DFT results

With r²SCAN, we obtain for non-crystalline indium silicon oxide (Si/(In+Si) = 0.28) (remark: a learned potential made the glass) a static dielectric constant of 12.9.